DFT results

compound & space group & case & functional & remark & result & observed \\
\hline
(010)-oriented NaCoF₄ surface & Cmmm & 10.7 Å film & PBEsol & - & work function 7.23 eV & - \\
(110)-oriented Ru₂CoSn surface & Fm-3m & 8.8 Å film & PBE & - & work function 4.54 eV & - \\
CdHg₂ZnS₄ & Cm & - & Stillinger-Weber (force field) & - & shear modulus (Hill average) 26.56 GPa; Young's modulus (Hill average) 70.44 GPa & - \\
AlInB₂N₄ & Cm & - & PBEsol & - & volume 10.0 Å³/atom & - \\
SnHgSe₂ & Cm & free-standing 2D crystal, 2 layers & r2SCAN+D3(BJ) & doubtful & electron affinity 4.56 eV & - \\
(11-20)-oriented WCo surface & P-6m2 & 6.7 Å film & PBE & doubtful & work function 4.15 eV & - \\
(100)-oriented monoclinic tungsten diphosphide surface & - & 7.4 Å film & PET-OMAD-S (machine-learned potential) & - & surface energy 1.73 J/m2 & - \\
(11-20)-oriented NaSnP surface & P6₃mc & 5.9 Å film & PBE & - & surface energy 0.48 J/m2 & - \\
niobium metal (Nb) & - & (111) slab, about 10 Å thick, with Au for the outermost Nb & PBEsol & - & work function 4.67 eV & - \\
cubic Laves phase TiCo₂ & - & neutral Co_Ti center, 24-atom cell & r²SCAN & - & density of states within about 0.4 eV of the Fermi level 1.081 states/eV per atom; spin polarisation near the Fermi level -37.30 %; net spin moment of the cell 19.47 μB; largest spin moment on one atom 1.790 μB & - \\
(110)-oriented anatase titania surface & - & 5.3 Å film & PBE+U & - & electron affinity 3.72 eV & TiO2 (anatase, I41/amd): electron affinity 4.1 eV (conduction band minimum relative to vacuum) \\
MnFeNi & I4mm & - & PBEsol & doubtful & longitudinal speed of sound in a polycrystal 6.554 km/s; transverse speed of sound in a polycrystal 3.754 km/s; elastic Debye temperature 568.8 K & - \\
B2 YRh & Pm-3m & (110) surface, 12.0 Å film & PBEsol & - & surface energy 1.43 J/m2 & - \\
(100)-oriented ordered Hf₀.₅Zr₀.₅S₂ surface & I-4m2 & 7.6 Å film & HSE06@PBE & - & calculated smallest direct gap 2.314 eV & - \\
(0001)-oriented alpha-gallium(III) oxide surface & R-3c & 4.5 Å film & r²SCAN & - & surface energy 1.34 J/m2 & - \\
NaBiSO & I4₁md & - & MACE-MPA-0 (machine-learned potential) & doubtful: the cell and its end members may not have kept one structure & energy of mixing from NaBiS2 and NaBiO2 in the I41/amd structure 108.3 meV/atom & - \\
(0001)-oriented rhombohedral indium(III) oxide surface & - & 7.4 Å film & HSE06@PBE & - & electron affinity 4.94 eV & In2O3 (Ia-3): electron affinity 4.5 eV \\
(010)-oriented HfPtSi surface & Pnma & 7.7 Å film & PBEsol & - & work function 4.63 eV & - \\
(001)-oriented α-cristobalite silicon dioxide surface & P4₁2₁2 & 8.9 Å film & PBE & - & surface energy 1.88 J/m2 & SiO2 (phase not stated): mean surface energy 0.307 J/m² (silica) \\
bcc iron & - & - & PBE & - & density of states within about 0.2 eV of the Fermi level 0.942 states/eV per atom; mean Fermi velocity 4.135 10⁵ m/s; spin polarisation near the Fermi level 45.81 %; largest spin moment on one atom 2.131 μB & ordered moment 2.18 μB (for Fe, net of 3d and 4s parts, neutron diffraction) \\
(110)-oriented RuRhAl₂ surface & P4/mmm & 6.3 Å film & PW91 & doubtful & density of states within about 0.2 eV of the Fermi level 0.753 states/eV per atom & - \\
Ti₂Si₃C₅ & R3m & neutral Vac_C center (site 4 of 5), 40-atom cell, from the pure elements & SevenNet-l3i5+D3(BJ) (machine-learned potential) & - & formation energy 0.72 eV & - \\
ordered Sn₀.₅Ge₀.₅Se₂ & P2/m & free-standing 2D crystal, 1 layer & PBE+D3 & - & calculated smallest direct gap 0.392 eV & - \\
chalcopyrite magnesium silicon arsenide & I-42d & - & r2SCAN+rVV10 & - & bulk modulus 67 GPa & - \\
(100)-oriented D0a NbNi₃ surface & - & 8.4 Å film & PBEsol & - & surface energy 2.48 J/m2 & - \\
SnSb₂Te₄ & R-3m & - & LDA & - & formation energy -0.17 eV/atom & formation enthalpy -143.6 kJ/mol (298 K, EMF measurements) \\
sodium tetraiodoaluminate (NaAlI₄) & Pnma & K_Na center, 1 in 4 & PET-OMat-S (machine-learned potential) & - & substitution energy -0.57 eV & - \\
Zr3TiN4 & P4/mmm & neutral Zr vacancy (site 2 of 2), under +0.75% of biaxial strain in the (001) plane, 32-atom cell & PBE & - & mean outward shift of the defect site's first shell of neighbours 0.050 Å; largest shift of a host atom 0.199 Å & - \\
ordered SnS₁.₇₅Se₀.₂₅ & R3m & neutral S_Sn center (next to 5 S and 1 Se), 24-atom cell & vdW-DF & - & calculated widest gap near the Fermi level 0.628 eV; calculated gap between filled and empty levels 0.628 eV & - \\
In₄TeSeS₂ & P3m1 & neutral Vac_Te center, 32-atom cell, from the pure elements & MACE-MPA-0+D3(BJ) (machine-learned potential) & - & formation energy 1.34 eV & - \\
(11-20)-oriented ferroelectric lithium tantalate surface & - & 10.3 Å film & HSE06 & - & calculated smallest direct gap 4.977 eV & bulk LiTaO3 (R3c): smallest direct gap 4.9 eV (298 K) \\
(11-20)-oriented IrPtAu₂ surface & P-6m2 & 8.3 Å film & LDA & doubtful & density of states within about 0.2 eV of the Fermi level 1.118 states/eV per atom & - \\